1T-PtS2 (P-3m1), Fe substituting for Pt, 5.56% Fe / r2SCAN0 (remark: doubtful: the k-mesh, or the interpolation on it, may be too coarse) / computed maximum bandgap in the neighbourhood of the Fermi energy 0.773 eV / total spin magnetic moment of the cell 2 μB [expt.: undoped PtS2 (P-3m1): band gap 0.95 eV]
Bi₂InS₄I (C2/m) / HSE / computed lowest direct bandgap 2.117 eV
ZnAl₂SnN₄ (Pm), neutral Vac_Sn, 32-atom cell / r2SCAN+D3(BJ)-ATM / computed maximum bandgap in the neighbourhood of the Fermi energy 0.608 eV / computed HOMO-LUMO gap 0.000 eV
Ca₆Pd₅ (C2/m) / r²SCAN / lattice parameter a 8.595 angstrom / unit cell dimension b 14.88 angstrom / cell length c 4.953 angstrom
Ti₃Co₂Ga₃ (P6̄2m), (101̄0)-oriented surface, 11.4 Å film / HSE / D(E) averaged from about 0.2 eV below to about 0.2 eV above E_F 0.481 states/eV per atom
BaSeS (Cmcm) / HLE17 / computed lowest direct bandgap 1.762 eV
LaYNi₂Ge₄ (Amm2), (110)-oriented surface, 5.9 Å film / r²SCAN / D(E) averaged from about 0.2 eV below to about 0.2 eV above E_F 0.450 states/eV per atom
Mg₁₂RhIn₃ (P4/mmm), neutral Vac_Mg (site 4 of 5), 32-atom cell, from the pure elements / r2SCAN+D3(BJ) (remark: doubtful: it includes the strain energy of another functional's geometry) / defect formation enthalpy ΔH_f 1.07 eV
Ba2P7I (P21/m), neutral P vacancy (site 5 of 5), 40-atom cell / r²SCAN / average outward movement of the atoms coordinating the defect site 0.314 angstrom / largest displacement of a host atom 0.490 angstrom
Fe₆MnCo₂ (R3̄) / GGA-PBEsol / V/N 10.9 Å3/atom
Ba2PtGa (R3m), (11-20) surface, 9.0 Å film / HSE / D(E) averaged from about 0.2 eV below to about 0.2 eV above E_F 0.632 states/eV per atom
Sn2HgBi2 (P4/mbm) / HSE (remark: doubtful) / D(E) averaged from about 0.2 eV below to about 0.2 eV above E_F 0.408 states/eV per atom